Calculated properties

## a shorted capacitor of polar (Pca21) Hf0.5Zr0.5O2 (001) between Ti-ended TiN(111) electrodes, 8 cation planes thick, ordered alloy, rock-salt TiN strained to fit the film, abrupt single-domain model, polarization counted from cubic fluorite, with Nb in place of all the outermost cations and 1/2 O added for each outermost cation at its top interface, polarized away from the top interface
TASK on r2SCAN+rVV10 geometries results
remark: not checked against measurements; the film became distorted at an interface
normal component of the electric field within the film (negative if directed against the polarisation): -8.1 MV/cm

## zero-bias junction of FE HfO2(001) (Pca2_1) with Ti-terminated TiN(111) on both sides, 8 cation planes thick, rock-salt TiN strained to fit the film, abrupt single-domain model, polarization counted from cubic fluorite, with 1/2 O removed for each outermost cation at its top interface, polarized away from the top interface
LDA on r2SCAN+rVV10 geometries results
remark: not checked against measurements
normal component of the electric field within the film (negative if directed against the polarisation): 0.4 MV/cm

## a shorted capacitor of polar (Pca21) Hf0.5Zr0.5O2 (001) between Mo(110) electrodes, 8 cation planes thick, ordered alloy, bcc Mo strained to fit the film, abrupt single-domain model, polarization counted from cubic fluorite, with Sc in place of all the outermost cations and 1/2 O removed for each outermost cation at its top interface, polarized toward the top interface
PBEsol on r2SCAN+rVV10 geometries results
remark: not checked against measurements; the film became distorted at an interface
normal component of the electric field within the film (negative if directed against the polarisation): -3.5 MV/cm

## shorted metal-ferroelectric-metal structure of Pca2_1 Hf0.5Zr0.5O2(001) with W(110) as top and bottom electrodes, 8 cation planes thick, ordered alloy, bcc W strained to fit the film, abrupt single-domain model, polarization counted from cubic fluorite, with Y in place of all the outermost cations and 1/2 O removed for each outermost cation at its top interface, polarized toward the top interface
LDA on r2SCAN+rVV10 geometries results
remark: not checked against measurements
normal component of the electric field within the film (negative if directed against the polarisation): -1.8 MV/cm